Relaxed structures from a DFT study of Zn on Si's site near the interface of amorphous SiO2 on amorphous InGaZnO4

They can include metastable forms and reference structures, such as a clean host or a free molecule. Learned potentials proposed many of the starting structures, and made any amorphous part.

A periodic cell (Ga20In20O150Si34Zn21, net moment 2 μB), relaxed in r2SCAN:
245
Lattice="11 0 0 0 11 0 0 0 26.3236" pbc="T T T"
O 6.889 4.568 0.009
O 4.761 10.324 0.034
Si 9.309 10.078 0.113
O 7.615 9.974 0.169
O 9.758 0.56 0.394
O 6.739 1.908 0.425
O 1.525 7.506 0.504
Zn 8.86 2.17 0.585
O 4.65 3.76 0.562
Zn 0.427 5.811 0.595
Ga 6.286 0.171 0.729
O 2.172 2.548 0.723
O 2.12 10.477 0.804
In 5.384 5.812 0.911
O 9.517 6.065 0.965
O 6.617 7.489 1.136
O 9.976 9.067 1.221
In 8.598 7.586 1.905
Ga 0.902 8.722 1.917
Zn 2.992 3.905 1.986
In 1.908 1.03 2.192
O 9.048 3.241 2.176
O 1.049 4.756 2.198
O 6.057 10.787 2.49
O 4.301 5.415 2.675
Zn 4.619 9.383 2.703
O 2.708 8.466 2.827
Ga 10.686 3.625 2.867
O 10.956 7.477 3.094
O 0.737 10.259 3.133
O 6.001 2.854 3.165
O 0.448 2.026 3.318
O 3.516 10.94 3.329
O 3.138 2.551 3.441
Zn 7.86 2.494 3.463
Zn 3.658 7.002 3.745
O 8.148 8.546 3.691
Ga 5.555 4.522 3.786
O 7.018 5.639 3.919
Zn 0.797 5.913 3.92
Zn 7.405 10.294 3.867
In 5.04 1.213 4.008
Ga 2.247 9.855 4.15
O 8.556 0.835 4.228
O 5.132 8.224 4.257
O 10.356 4.533 4.508
In 10.643 0.616 4.65
In 9.955 8.181 4.795
O 2.421 6.142 4.938
Zn 6.824 7.405 4.889
Ga 2.56 2.219 5.172
O 6.163 10.891 5.28
O 1.752 0.568 5.389
In 8.396 4.942 5.391
O 4.769 4.591 5.452
O 7.287 3.154 5.577
O 2.646 9.014 5.704
O 10.572 9.847 5.764
O 4.263 1.899 5.913
O 8.596 6.961 5.87
Zn 5.027 9.316 5.965
O 0.195 7.005 6.106
O 10.112 1.863 6.307
O 1.867 3.568 6.27
Zn 10.872 3.658 6.334
Ga 3.16 4.985 6.289
In 7.926 1.24 6.355
Ga 1.898 7.53 6.516
Ga 5.637 3.507 6.734
O 6.209 7.932 6.934
In 1.993 10.491 7.248
O 9.452 4.771 7.296
O 3.021 6.393 7.448
Ga 10.003 6.626 7.508
O 8.166 10.5 7.466
O 6.139 1.826 7.61
Zn 10.037 9.831 7.641
O 4.247 10.143 7.567
Ga 4.509 0.965 7.659
O 6.598 4.909 7.659
O 4.005 3.905 7.904
Ga 7.515 8.823 7.872
O 2.746 1.265 8.188
O 1.578 8.621 8.18
Zn 10.366 1.661 8.341
O 9.215 8.126 8.291
O 8.495 2.216 8.45
Zn 5.666 6.602 8.37
Ga 2.399 3.032 8.456
O 0.32 10.996 8.463
Ga 7.965 4.021 8.601
O 0.562 3.251 8.746
O 0.358 6.158 8.784
Ga 6.83 1.451 9.403
In 2.284 6.958 9.404
O 4.351 7.622 9.498
O 6.833 9.07 9.582
O 5.035 0.706 9.683
Ga 10.775 4.672 9.661
In 4.756 9.606 9.728
Zn 4.843 4.097 9.842
O 6.626 3.284 9.921
O 8.941 4.89 9.933
Zn 0.936 9.64 9.98
O 3.133 3.026 10.25
O 6.269 6.084 10.423
O 3.474 5.551 10.581
O 2.85 10.111 10.742
O 7.677 0.672 10.845
O 10.317 10.311 10.844
In 8.372 9.588 10.868
In 3.158 1.119 10.989
O 1.386 7.994 11.093
Ga 7.918 5.837 11.216
O 0.531 4.961 11.329
Ga 4.77 6.72 11.321
O 9.764 2.5 11.409
Zn 2.363 4.26 11.531
O 8.953 7.301 11.641
Ga 10.578 0.88 11.814
In 7.727 2.65 11.799
O 1.274 1.586 11.966
O 4.758 8.477 12.06
O 5.701 2.491 12.343
In 0.135 6.894 12.349
Zn 10.551 3.824 12.604
O 7.588 4.632 12.576
In 2.701 8.917 12.732
O 7.558 9.451 12.784
O 3.602 1.106 13.074
O 4.564 5.714 13.083
O 9.933 0.034 13.396
O 2.176 6.855 13.399
Si 5.114 1.527 13.541
O 2.448 4.163 13.46
Zn 8.507 7.891 13.541
Ga 5.757 9.185 13.539
Zn 7.913 0.179 13.629
O 10.138 5.497 13.598
O 5.931 0.119 13.654
O 10.393 8.371 13.697
O 1.37 10.135 13.757
In 5.961 4.224 13.908
Si 3.111 5.616 13.903
In 1.893 2.04 13.99
O 8.207 2.051 13.973
O 10.839 2.68 14.139
Si 10.835 9.868 14.143
O 6.701 7.787 14.448
O 4.089 9.22 14.524
O 5.122 2.529 14.785
Si 9.438 2.507 14.954
Si 9.712 5.394 15.159
O 8.995 3.983 15.478
O 6.342 5.328 15.537
O 3.418 5.638 15.491
O 8.673 6.615 15.501
Si 7.016 6.742 15.673
O 10.379 10.013 15.705
O 2.152 2.095 15.962
O 0.078 5.45 16.009
Si 4.064 9.729 16.084
O 9.712 1.526 16.206
O 5.419 10.588 16.29
O 2.77 10.596 16.481
O 7.936 10.714 16.562
Si 9.538 10.986 16.681
Si 3.604 5.107 17.018
Si 2.512 1.078 17.133
O 4.498 3.785 17.073
O 6.613 7.41 17.089
O 4.182 8.5 17.114
Si 6.54 0.181 17.272
O 6.374 1.788 17.383
Si 0.593 5.38 17.535
O 2.11 4.823 17.608
Si 5.041 2.553 17.936
Si 5.209 7.537 17.902
O 3.844 1.465 17.996
O 4.38 6.158 17.988
O 0.522 6.927 17.979
O 1.309 1.04 18.213
O 10.037 10.749 18.194
O 10.571 4.496 18.438
O 6.443 10.573 18.771
Si 10.986 0.746 19.062
O 10.054 2.055 19.293
O 5.458 3.111 19.412
O 5.656 8.14 19.353
Zn 1.071 7.486 19.596
O 2.547 8.637 19.593
Si 10.317 3.574 19.738
Si 5.874 9.648 19.956
O 3.139 3.705 20.432
O 0.399 0.152 20.5
O 1.706 5.987 20.482
O 4.411 10.097 20.515
O 0.634 3.547 20.657
Si 4.726 3.818 20.651
O 9.102 4.127 20.682
O 0.1 8.539 20.718
O 5.086 5.398 20.813
Si 1.865 4.487 21.019
Si 3.307 9.011 20.986
O 6.804 9.778 21.27
Si 0.641 9.876 21.452
O 3.995 7.728 21.733
O 2.195 9.719 21.924
O 5.065 3.072 22.038
Si 4.958 6.459 22.027
Si 8.846 3.986 22.275
O 6.468 6.958 22.317
O 7.617 2.993 22.574
O 1.985 4.713 22.624
O 8.884 8.076 22.843
O 10.773 10.01 22.796
Si 6.727 10.364 22.802
O 6.054 0.836 22.871
Si 6.162 2.431 23.014
O 10.199 3.487 23
O 8.521 5.434 22.998
Si 7.817 6.91 23.174
O 8.274 10.615 23.234
O 4.383 5.636 23.332
Si 9.413 9.501 23.457
O 6.005 9.342 23.805
Si 2.932 5.103 23.866
O 5.812 2.89 24.531
Si 10.583 3.478 24.578
O 2.336 6.384 24.682
O 0.752 2.392 24.824
O 2.976 3.745 24.773
O 7.509 6.932 24.781
O 9.695 9.354 25.036
O 3.005 0.963 25.118
O 2.824 9.115 25.074
O 10.906 4.971 25.173
O 9.145 3.201 25.318
Si 2.264 2.411 25.426
In 8.688 5.305 25.593
In 6.147 8.47 25.625
Si 2.725 7.598 25.691
Si 3.157 10.509 25.884
Si 5.967 3.224 26.103
O 4.274 7.288 26.182

A periodic cell (Ga20In20O150Si34Zn21, charge -2), relaxed in r2SCAN:
245
Lattice="11 0 0 0 11 0 0 0 26.3236" pbc="T T T"
O 6.911 4.551 0.009
Si 9.336 10.082 0.118
O 4.753 10.295 0.083
O 7.64 9.954 0.195
O 6.749 1.89 0.422
O 9.768 0.552 0.489
O 1.548 7.484 0.503
Zn 8.865 2.168 0.59
O 4.682 3.739 0.592
Zn 0.435 5.799 0.576
Ga 6.303 0.15 0.724
O 2.188 2.515 0.739
O 2.103 10.432 0.809
In 5.397 5.8 0.887
O 9.517 6.053 0.948
O 6.586 7.506 1.157
O 10.006 9.047 1.213
In 8.585 7.59 1.848
Ga 0.931 8.72 1.883
Zn 3.019 3.878 1.97
In 1.914 1.006 2.191
O 9.061 3.232 2.195
O 1.065 4.736 2.192
O 6.078 10.781 2.495
O 4.32 5.406 2.671
Zn 4.647 9.363 2.672
O 2.753 8.452 2.816
Ga 10.705 3.61 2.867
O 0.017 7.47 3.088
O 0.759 10.238 3.14
O 6.017 2.832 3.176
O 0.466 2.011 3.329
O 3.533 10.924 3.322
O 3.155 2.537 3.447
Zn 7.875 2.473 3.469
Zn 3.689 6.989 3.745
O 8.171 8.53 3.662
Ga 5.562 4.504 3.779
O 7.024 5.617 3.923
Zn 0.834 5.896 3.899
Zn 7.427 10.276 3.86
In 5.054 1.19 4.013
Ga 2.276 9.825 4.138
O 8.574 0.817 4.234
O 5.158 8.22 4.269
O 10.381 4.519 4.51
In 10.662 0.596 4.654
In 9.979 8.159 4.763
O 2.447 6.128 4.938
Zn 6.851 7.394 4.877
Ga 2.573 2.2 5.174
O 6.193 10.875 5.285
O 1.765 0.548 5.394
In 8.414 4.922 5.378
O 4.781 4.565 5.451
O 7.305 3.135 5.583
O 2.652 8.995 5.701
O 8.612 6.945 5.841
O 10.548 9.828 5.759
O 4.273 1.872 5.917
Zn 5.061 9.304 5.981
O 0.207 6.991 6.094
O 10.129 1.845 6.311
O 1.88 3.554 6.268
Zn 10.884 3.641 6.339
Ga 3.176 4.969 6.293
In 7.941 1.22 6.359
Ga 1.908 7.512 6.517
Ga 5.653 3.493 6.739
O 6.233 7.925 6.961
O 9.462 4.76 7.286
In 2.009 10.471 7.252
O 3.027 6.375 7.452
Ga 10.012 6.611 7.492
O 8.17 10.497 7.502
O 6.148 1.808 7.607
Zn 10.044 9.81 7.643
O 4.254 10.127 7.57
Ga 4.514 0.949 7.676
O 6.607 4.899 7.658
O 4.016 3.888 7.906
Ga 7.524 8.82 7.918
O 2.747 1.257 8.184
O 1.578 8.604 8.171
O 9.226 8.103 8.278
Zn 10.373 1.644 8.353
O 8.506 2.211 8.444
Zn 5.675 6.595 8.391
Ga 2.406 3.024 8.461
O 0.328 10.978 8.46
Ga 7.966 4.012 8.613
O 0.565 3.244 8.741
O 0.371 6.142 8.764
Ga 6.839 1.437 9.396
In 2.283 6.957 9.411
O 4.347 7.62 9.498
O 6.847 9.052 9.629
O 5.031 0.696 9.676
Ga 10.778 4.671 9.658
In 4.769 9.595 9.775
O 6.632 3.269 9.914
Zn 4.851 4.081 9.867
O 8.943 4.913 9.919
Zn 0.924 9.646 10.003
O 3.129 3.021 10.254
O 6.256 6.064 10.424
O 3.469 5.543 10.579
O 7.662 0.649 10.831
O 2.845 10.111 10.753
O 10.301 10.326 10.843
In 3.142 1.119 11.011
In 8.36 9.584 10.963
O 1.372 7.994 11.091
Ga 7.911 5.827 11.227
O 0.531 4.962 11.321
Ga 4.762 6.705 11.341
O 9.733 2.498 11.393
Zn 2.359 4.258 11.546
O 8.917 7.308 11.661
Ga 10.552 0.887 11.838
In 7.696 2.589 11.835
O 1.253 1.595 11.962
O 4.765 8.478 12.049
O 5.652 2.474 12.305
In 0.14 6.898 12.376
Zn 10.507 3.839 12.585
O 7.566 4.599 12.558
In 2.695 8.927 12.762
O 7.573 9.44 12.883
O 3.57 1.107 13.084
O 4.559 5.706 13.078
O 9.903 0.029 13.401
O 2.183 6.854 13.387
Si 5.091 1.523 13.527
O 2.442 4.165 13.467
O 5.908 0.116 13.624
O 10.108 5.506 13.57
Zn 8.502 7.842 13.611
Ga 5.746 9.17 13.564
O 10.392 8.38 13.702
O 1.345 10.153 13.754
Zn 7.887 0.13 13.85
In 5.964 4.226 13.936
Si 3.11 5.615 13.925
In 1.857 2.046 14.007
O 8.176 2.029 13.967
O 10.799 2.679 14.102
Si 10.815 9.878 14.163
O 6.639 7.753 14.47
O 4.059 9.243 14.495
O 5.127 2.525 14.767
Si 9.406 2.525 14.94
Si 9.717 5.387 15.155
O 8.922 3.998 15.404
O 8.659 6.622 15.446
O 3.441 5.648 15.493
O 6.348 5.303 15.566
Si 6.999 6.729 15.708
O 10.336 10.042 15.712
O 2.113 2.026 15.964
O 0.075 5.335 15.97
Si 4.047 9.707 16.083
O 9.693 1.554 16.184
O 5.378 10.613 16.261
O 2.741 10.54 16.496
O 7.881 10.783 16.464
Si 9.493 0.024 16.689
O 4.261 8.433 17.009
O 4.39 3.761 17.069
Si 3.557 5.135 17.055
O 6.644 7.38 17.128
Si 2.454 1.018 17.156
Si 6.491 0.205 17.26
O 6.298 1.807 17.374
Si 0.544 5.563 17.537
O 2.063 4.936 17.606
O 0.403 7.093 17.791
Si 4.955 2.551 17.95
Si 5.217 7.527 17.941
O 3.783 1.433 18.006
O 4.442 6.12 17.994
O 1.23 0.966 18.194
O 9.907 10.819 18.213
O 10.564 4.603 18.451
O 6.44 10.58 18.745
Si 10.904 0.783 19.093
O 10.032 2.146 19.23
O 5.386 3.105 19.417
O 5.732 8.151 19.351
O 2.827 8.345 19.409
Zn 1.047 7.584 19.486
Si 10.355 3.65 19.725
Si 5.873 9.663 19.964
O 3.109 3.845 20.442
O 0.292 0.224 20.536
O 1.477 6.022 20.534
O 10.851 8.622 20.536
O 4.43 10.079 20.538
O 0.64 3.505 20.668
Si 4.681 3.853 20.659
O 9.12 4.178 20.696
O 5.178 5.391 20.839
Si 3.297 8.899 20.795
Si 1.782 4.595 21.031
Si 0.536 9.792 21.312
O 6.848 9.808 21.256
O 2.124 9.61 21.67
O 4.039 7.739 21.759
O 5.026 3.058 22.032
Si 4.961 6.465 22.031
Si 8.861 4.01 22.27
O 6.477 6.948 22.385
O 7.596 3.058 22.569
O 1.953 4.594 22.68
O 10.852 9.981 22.797
Si 6.776 10.385 22.781
O 6.104 0.857 22.87
O 8.896 8.084 22.901
Si 6.154 2.453 22.988
O 10.188 3.462 23.012
O 8.557 5.438 23.078
Si 7.837 6.922 23.205
O 8.324 10.63 23.221
O 4.372 5.608 23.328
Si 9.479 9.522 23.431
Si 2.922 5.057 23.845
O 6.049 9.397 23.825
O 5.813 2.888 24.529
Si 10.602 3.45 24.571
O 2.336 6.338 24.697
O 0.766 2.365 24.846
O 3.005 3.731 24.83
O 7.523 6.937 24.825
O 9.735 9.411 25.035
O 3.018 0.936 25.149
O 2.837 9.089 25.078
O 10.918 4.939 25.185
O 9.167 3.171 25.331
Si 2.282 2.395 25.432
In 8.709 5.283 25.549
In 6.157 8.459 25.597
Si 2.737 7.563 25.668
Si 3.157 10.476 25.892
Si 5.982 3.21 26.094
O 4.289 7.269 26.166

A periodic cell (Ga20In20O150Si34Zn21, charge -1, net moment 1 μB), relaxed in r2SCAN:
245
Lattice="11 0 0 0 11 0 0 0 26.3236" pbc="T T T"
O 6.896 4.563 0.011
Si 9.312 10.119 0.14
O 4.715 10.31 0.141
O 7.618 9.992 0.206
O 6.707 1.913 0.398
O 9.74 0.58 0.548
O 1.555 7.478 0.522
Zn 8.823 2.19 0.617
O 4.646 3.786 0.566
Zn 0.465 5.782 0.568
Ga 6.27 0.18 0.737
O 2.168 2.514 0.721
O 2.054 10.43 0.81
In 5.424 5.817 0.945
O 9.56 6.024 0.984
O 6.667 7.484 1.175
O 10.006 9.05 1.18
In 8.663 7.57 1.911
Ga 0.923 8.742 1.886
Zn 3.01 3.888 1.967
In 1.885 1.018 2.192
O 9.037 3.26 2.207
O 1.068 4.742 2.196
O 6.068 10.81 2.506
O 4.313 5.416 2.688
Zn 4.62 9.392 2.666
O 2.713 8.469 2.825
Ga 10.689 3.631 2.871
O 10.96 7.49 3.086
O 0.732 10.256 3.148
O 6.006 2.853 3.169
O 0.449 2.032 3.332
O 3.51 10.941 3.309
O 3.144 2.547 3.435
Zn 7.864 2.494 3.495
Zn 3.67 7.009 3.743
O 8.174 8.55 3.685
Ga 5.56 4.518 3.795
O 7.022 5.636 3.927
Zn 0.813 5.923 3.897
Zn 7.411 10.29 3.868
In 5.041 1.207 4.003
Ga 2.254 9.851 4.147
O 8.562 0.829 4.244
O 5.144 8.238 4.238
O 10.369 4.547 4.51
In 10.65 0.614 4.659
In 9.973 8.189 4.799
O 2.429 6.148 4.934
Zn 6.836 7.412 4.872
Ga 2.567 2.218 5.165
O 6.167 10.888 5.283
O 1.764 0.564 5.386
In 8.405 4.947 5.393
O 4.776 4.59 5.46
O 7.299 3.153 5.577
O 2.652 9.01 5.701
O 10.582 9.85 5.784
O 4.271 1.896 5.908
O 8.605 6.967 5.867
Zn 5.034 9.313 5.959
O 0.202 7.008 6.107
O 10.124 1.867 6.31
O 1.875 3.569 6.257
Zn 10.882 3.661 6.332
Ga 3.161 4.984 6.284
In 7.936 1.238 6.361
Ga 1.904 7.529 6.52
Ga 5.64 3.503 6.74
O 6.213 7.924 6.926
In 1.994 10.486 7.246
O 9.46 4.773 7.295
O 3.017 6.383 7.449
Ga 10.008 6.628 7.506
O 8.166 10.495 7.471
O 6.144 1.818 7.605
O 4.249 10.133 7.562
Ga 4.515 0.953 7.655
O 6.607 4.903 7.658
Zn 10.038 9.833 7.661
O 4.012 3.898 7.905
Ga 7.514 8.817 7.867
O 2.752 1.262 8.173
O 1.586 8.618 8.182
Zn 10.376 1.662 8.347
O 9.215 8.122 8.293
O 8.502 2.208 8.441
Zn 5.678 6.598 8.38
Ga 2.411 3.025 8.461
O 0.329 10.997 8.468
Ga 7.968 4.011 8.605
O 0.573 3.255 8.732
O 0.362 6.162 8.78
Ga 6.835 1.43 9.397
In 2.289 6.951 9.41
O 4.354 7.61 9.494
O 6.832 9.047 9.578
O 5.037 0.692 9.671
Ga 10.783 4.673 9.653
In 4.758 9.592 9.735
O 6.632 3.267 9.911
Zn 4.852 4.082 9.851
O 8.948 4.884 9.93
Zn 0.949 9.634 9.993
O 3.14 3.01 10.252
O 6.274 6.074 10.421
O 3.482 5.535 10.573
O 2.858 10.1 10.748
O 7.68 0.638 10.828
O 10.314 10.288 10.834
In 8.377 9.544 10.873
In 3.17 1.107 11.002
O 1.393 7.984 11.1
Ga 7.925 5.823 11.222
O 0.55 4.946 11.313
Ga 4.773 6.698 11.332
O 9.759 2.471 11.383
Zn 2.377 4.248 11.537
O 8.957 7.294 11.632
Ga 10.57 0.853 11.814
In 7.719 2.615 11.796
O 1.27 1.558 11.954
O 4.754 8.456 12.062
O 5.683 2.451 12.312
In 0.15 6.88 12.362
Zn 10.554 3.798 12.573
O 7.57 4.602 12.556
In 2.703 8.905 12.765
O 7.562 9.409 12.785
O 3.596 1.085 13.081
O 4.566 5.685 13.075
O 9.934 0.002 13.393
O 2.185 6.831 13.392
Si 5.117 1.498 13.529
O 2.451 4.14 13.459
O 10.116 5.471 13.54
Ga 5.76 9.147 13.548
O 5.922 0.081 13.624
Zn 7.908 0.132 13.623
Zn 8.525 7.859 13.559
O 10.407 8.357 13.717
O 1.368 10.126 13.789
O 8.191 2.004 13.925
In 5.972 4.202 13.921
Si 3.116 5.591 13.911
In 1.873 2.012 13.984
O 10.816 2.643 14.107
Si 10.83 9.856 14.179
O 6.703 7.748 14.442
O 4.092 9.177 14.536
O 5.162 2.495 14.774
Si 9.407 2.484 14.916
Si 9.726 5.342 15.118
O 8.925 3.961 15.382
O 6.352 5.303 15.545
O 3.441 5.624 15.486
O 8.697 6.582 15.454
Si 7.044 6.709 15.671
O 10.345 10.03 15.73
O 2.19 2.026 15.936
O 0.101 5.265 15.922
Si 4.08 9.683 16.103
O 9.658 1.529 16.183
O 5.41 10.591 16.266
O 2.773 10.524 16.512
O 7.909 10.703 16.631
Si 9.507 0.006 16.719
Si 3.582 5.106 17.032
Si 2.518 1.024 17.128
O 4.409 3.732 17.059
O 6.678 7.387 17.085
O 4.256 8.462 17.129
Si 6.495 0.169 17.305
O 6.344 1.78 17.411
Si 0.565 5.537 17.463
O 2.084 4.944 17.617
O 0.412 7.085 17.676
Si 4.997 2.539 17.945
Si 5.275 7.479 17.911
O 3.835 1.414 18.009
O 4.487 6.084 17.963
O 1.304 1.018 18.178
O 10.001 10.854 18.236
O 10.564 4.664 18.443
O 6.308 10.552 18.79
Si 0.004 0.818 19.09
O 10.168 2.189 19.302
O 5.397 3.119 19.415
Zn 0.652 7.632 19.398
O 5.744 8.053 19.362
O 2.699 7.917 19.524
Si 10.382 3.725 19.733
Si 5.743 9.579 19.948
O 3.174 4.125 20.359
O 4.194 9.845 20.359
O 0.451 0.228 20.514
O 10.673 8.719 20.508
O 1.493 6.292 20.591
O 0.684 3.774 20.668
Si 4.73 3.894 20.651
O 9.119 4.188 20.687
O 5.362 5.367 20.927
Si 3.207 8.655 20.89
Si 1.863 4.805 21.02
Si 0.474 9.805 21.315
O 6.592 9.792 21.303
O 2.014 9.375 21.687
O 4.03 7.602 21.834
O 4.935 3.029 22.01
Si 5.066 6.406 22.131
Si 8.828 4.006 22.261
O 7.524 3.088 22.517
O 6.514 7.029 22.467
O 2.046 4.772 22.642
O 10.8 10.063 22.773
Si 6.675 10.391 22.817
O 6.035 0.876 22.898
O 8.949 8.095 22.911
Si 6.093 2.475 22.981
O 10.146 3.425 23
O 8.563 5.441 23.055
O 8.252 10.622 23.132
Si 7.901 6.933 23.245
O 4.481 5.553 23.419
Si 9.438 9.572 23.425
Si 2.989 5.056 23.889
O 5.998 9.429 23.911
O 5.779 2.938 24.511
Si 10.57 3.431 24.565
O 0.734 2.342 24.825
O 2.978 3.677 24.771
O 2.413 6.315 24.761
O 7.606 6.956 24.86
O 9.697 9.519 25.019
O 2.986 0.911 25.14
O 2.841 9.076 25.096
O 10.913 4.92 25.166
O 9.139 3.166 25.331
Si 2.248 2.366 25.42
In 8.717 5.273 25.611
Si 2.77 7.564 25.723
In 6.206 8.457 25.659
Si 3.134 10.468 25.915
Si 5.947 3.24 26.084
O 4.321 7.304 26.236

A periodic cell (Ga20In20O150Si34Zn21), relaxed in r2SCAN:
245
Lattice="11 0 0 0 11 0 0 0 26.3236" pbc="T T T"
O 6.888 4.58 0.028
O 7.604 10.031 0.221
Si 9.295 10.164 0.153
O 4.701 10.348 0.153
O 6.679 1.946 0.4
O 4.609 3.843 0.526
O 1.558 7.501 0.538
O 9.722 0.615 0.591
Zn 8.795 2.219 0.646
Zn 0.491 5.79 0.566
O 2.169 2.544 0.694
Ga 6.248 0.215 0.751
O 2.037 10.462 0.804
In 5.441 5.844 0.983
O 9.598 6.027 1.014
O 10.011 9.064 1.141
O 6.728 7.476 1.187
Ga 0.916 8.776 1.895
Zn 3.001 3.919 1.967
In 8.717 7.58 1.952
In 1.873 1.054 2.187
O 9.021 3.304 2.217
O 1.073 4.766 2.201
O 6.06 10.836 2.515
O 4.311 5.438 2.7
Zn 4.601 9.426 2.674
O 2.689 8.499 2.834
Ga 10.679 3.667 2.876
O 10.927 7.524 3.092
O 0.716 10.289 3.146
O 5.999 2.884 3.163
O 0.437 2.064 3.325
O 3.497 10.972 3.303
O 3.136 2.572 3.424
Zn 7.857 2.529 3.515
Zn 3.657 7.037 3.743
O 8.178 8.581 3.701
Ga 5.561 4.544 3.809
O 7.024 5.665 3.933
Zn 0.8 5.957 3.902
Zn 7.403 10.316 3.877
In 5.035 1.234 3.998
O 8.556 0.856 4.249
O 5.135 8.261 4.223
Ga 2.239 9.891 4.153
O 10.363 4.583 4.513
In 10.644 0.646 4.659
In 9.968 8.227 4.83
O 2.418 6.177 4.933
Zn 6.829 7.44 4.869
Ga 2.566 2.247 5.159
O 6.151 10.912 5.284
O 1.763 0.594 5.38
In 8.401 4.982 5.41
O 4.775 4.622 5.468
O 7.297 3.182 5.575
O 2.652 9.039 5.701
O 10.614 9.883 5.798
O 4.271 1.929 5.902
O 8.602 7.002 5.892
Zn 5.019 9.333 5.947
O 0.201 7.037 6.122
O 10.123 1.897 6.311
O 1.874 3.594 6.251
Zn 10.884 3.69 6.331
Ga 3.154 5.01 6.28
In 7.935 1.266 6.364
Ga 1.907 7.558 6.524
Ga 5.634 3.524 6.742
O 6.202 7.938 6.904
In 1.985 10.512 7.243
O 9.463 4.797 7.305
O 3.014 6.404 7.448
O 8.172 10.504 7.44
Ga 10.012 6.654 7.525
Ga 4.521 0.97 7.638
O 6.145 1.84 7.608
O 4.251 10.151 7.558
O 6.613 4.92 7.661
Zn 10.041 9.864 7.669
Ga 7.516 8.828 7.831
O 4.013 3.919 7.907
O 2.761 1.278 8.168
O 1.599 8.642 8.194
Zn 10.382 1.688 8.345
O 9.215 8.153 8.312
O 8.502 2.218 8.445
Zn 5.689 6.613 8.372
O 0.332 0.023 8.479
Ga 2.418 3.038 8.461
Ga 7.976 4.025 8.602
O 0.583 3.275 8.728
O 0.362 6.188 8.799
Ga 6.836 1.442 9.405
In 2.302 6.961 9.411
O 4.367 7.616 9.492
O 6.831 9.066 9.541
O 5.048 0.703 9.673
Ga 10.796 4.685 9.656
In 4.76 9.603 9.708
Zn 4.857 4.092 9.839
O 6.637 3.282 9.913
O 8.961 4.87 9.943
Zn 0.971 9.638 9.989
O 3.151 3.013 10.251
O 6.304 6.102 10.422
O 3.504 5.541 10.571
O 7.703 0.65 10.834
In 8.4 9.534 10.805
O 2.875 10.105 10.75
O 10.336 10.273 10.844
In 3.197 1.11 10.997
O 1.419 7.988 11.112
Ga 7.949 5.835 11.22
O 0.573 4.947 11.313
Ga 4.794 6.707 11.323
O 9.795 2.464 11.39
Zn 2.399 4.254 11.532
O 9.006 7.291 11.62
Ga 10.595 0.84 11.813
In 7.754 2.653 11.772
O 1.295 1.542 11.961
O 4.761 8.452 12.069
O 5.722 2.459 12.324
In 0.171 6.878 12.36
Zn 10.606 3.78 12.577
O 7.597 4.622 12.562
O 7.566 9.403 12.712
In 2.719 8.905 12.763
O 3.632 1.086 13.078
O 4.585 5.683 13.075
O 2.2 6.83 13.405
O 9.96 10.996 13.406
Zn 7.928 0.152 13.473
Si 5.153 1.495 13.533
O 2.468 4.135 13.457
O 10.16 5.454 13.545
Zn 8.555 7.895 13.515
Ga 5.789 9.146 13.528
O 5.952 0.074 13.621
O 10.429 8.351 13.743
O 1.395 10.117 13.826
O 8.216 2.002 13.899
In 5.99 4.196 13.905
Si 3.134 5.587 13.901
In 1.904 1.999 13.976
O 10.847 2.625 14.128
Si 10.851 9.852 14.2
O 6.775 7.768 14.435
O 4.135 9.155 14.549
O 5.202 2.485 14.785
Si 9.42 2.467 14.903
Si 9.756 5.321 15.111
O 8.953 3.946 15.384
O 6.372 5.317 15.522
O 3.452 5.609 15.485
O 8.749 6.561 15.482
Si 7.1 6.705 15.646
O 10.363 10.029 15.76
O 2.268 2.023 15.924
O 0.134 5.239 15.929
Si 4.135 9.668 16.105
O 9.631 1.524 16.192
O 5.463 10.582 16.261
O 2.831 10.511 16.533
Si 9.528 0.011 16.747
O 7.949 10.644 16.79
Si 3.627 5.091 17.015
Si 2.602 1.026 17.113
O 4.452 3.72 17.059
O 6.741 7.378 17.07
O 4.305 8.456 17.157
Si 6.505 0.143 17.349
O 6.407 1.761 17.448
Si 0.617 5.527 17.444
O 2.128 4.953 17.638
O 0.505 7.106 17.6
Si 5.061 2.538 17.947
O 4.532 6.067 17.948
Si 5.342 7.449 17.884
O 3.905 1.41 18.017
O 1.397 1.052 18.177
O 10.09 10.899 18.259
O 10.585 4.746 18.469
O 6.182 10.529 18.819
Si 0.119 0.848 19.096
Zn 0.089 7.885 19.101
O 10.367 2.248 19.399
O 5.451 3.143 19.416
O 5.793 7.98 19.36
Si 10.419 3.809 19.771
O 2.608 7.354 19.784
Si 5.623 9.501 19.924
O 4.006 9.572 20.188
O 3.229 4.189 20.298
O 1.606 6.458 20.386
O 0.576 0.159 20.479
O 10.529 8.739 20.523
Si 4.781 3.903 20.654
O 0.678 4.091 20.736
O 9.11 4.178 20.686
Si 1.994 4.933 20.986
O 5.402 5.364 20.999
Si 3.147 8.441 20.956
Si 0.445 9.775 21.314
O 6.344 9.786 21.329
O 1.916 9.156 21.672
O 4.907 3.016 22.004
O 4.04 7.538 21.962
Si 5.142 6.381 22.229
Si 8.813 3.995 22.267
O 7.496 3.091 22.498
O 6.569 7.065 22.488
O 2.207 5.061 22.571
O 10.775 10.088 22.745
Si 6.601 10.38 22.822
O 6.005 0.881 22.937
O 9.013 8.079 22.936
Si 6.07 2.479 22.994
O 10.131 3.399 22.998
O 8.575 5.436 23.041
O 8.206 10.578 22.991
Si 7.952 6.93 23.277
Si 9.409 9.596 23.407
O 4.602 5.537 23.536
Si 3.066 5.1 23.927
O 5.996 9.427 23.956
O 5.765 2.968 24.51
Si 10.548 3.426 24.572
O 2.933 3.661 24.671
O 0.708 2.33 24.819
O 2.477 6.317 24.828
O 7.651 6.96 24.881
O 9.649 9.634 24.994
O 2.973 0.92 25.115
O 2.846 9.091 25.106
O 10.913 4.916 25.157
O 9.117 3.173 25.337
Si 2.228 2.368 25.4
In 8.723 5.274 25.673
In 6.242 8.47 25.707
Si 2.797 7.596 25.774
Si 3.128 10.492 25.92
Si 5.925 3.274 26.086
O 4.344 7.36 26.302
